First-principles data

- Y2S3 (P-3m1): PBEsol bulk modulus B0 73 GPa